{"formula": "RhAl", "sg": "Pm-3m", "case": "free-standing 0.82 nm diameter [100] nanowire, 12 atoms per repeat, as Al6Rh6", "xc": "DFT-r2SCAN", "share of the bulk's bonds lost in the ideal cut (bonds of up to 3.09 Å) [%]": 31, "share of undercoordinated atoms in the ideal cut [%]": 83}
{"formula": "amorphous indium gallium oxide with an atomic In:Ga ratio of 1:5", "case": "Ga atom (neighbours O at 1.82, 1.87, 1.90 and 1.92 Å; nearest metal Ga at 2.80 Å; 2.12 Å from the defect) at an O vacancy (charge +2; the missing O was bonded to 3 Ga; nearest metals Ga at 1.7 Å, Ga at 2.1 Å, Ga at 2.2 Å, Ga at 2.4 Å and Ga at 3.2 Å)", "xc": "LAK ΔSCF on r2SCAN geometries", "remark": "not checked against measurements; a learned potential made the glass; without the cell's charged background, about 0.2 eV higher per unit of positive charge", "core-level Ga 2p binding-energy shift (relative to its element's mean in the defect-free film) [eV]": 0.85}
{"formula": "dissociative electron attachment to gas-phase GeF3Cl yielding F⁻ and GeF2Cl", "xc": "r2SCAN-D4//ωB97X-D3(BJ)", "remark": "not checked against measurements", "thermochemical threshold energy at 0 K [eV]": 1.83}
{"formula": "amorphous SiO2 with one OH group per six Si atoms (Si36O75H6 model)", "case": "one CH4 molecule, at rest in the deepest energy well of a single cell, centered 3.3 Å from the closest atom of the undisturbed matrix, with a closest contact of 2.73 Å between H and O", "xc": "r2SCAN+rVV10", "remark": "the glass is a bond-switching model", "Bader charge of the molecule [e]": 0.01, "longest bond length in the molecule [Å]": 1.095, "largest displacement of an atom of the glass [Å]": 0.05, "strain energy of the glass [eV]": 0.01}